Calculated properties

We ran r2SCAN+rVV10 on initially adsorbate-free monoclinic WO3(001) after uptake of 5.5 HCl per nm² (lateral cell area of 1.08 nm²) (remark: from a provisional projection) and found that its initial-state average ICOHP of the back bonds to O left unbroken, for surface W that gains 1 added Cl neighbours is -7.01 eV and its back-bond strength as mean ICOHP after modification, intact W–O bonds of surface W bonded to 1 added Cl is -7.10 eV.
We ran r2SCAN+rVV10 on HBr-modified α-Al2O3(1-102) (4.1 molecules/nm² adsorbed on the bare surface) (lateral cell area of 1.22 nm²) (remark: from a provisional projection) and found that its initial-state average ICOHP of the back bonds to O left unbroken, for surface Al that gains 1 added Br neighbours is -5.00 eV and its back-bond strength as mean ICOHP after modification, intact Al–O bonds of surface Al bonded to 1 added Br is -4.20 eV.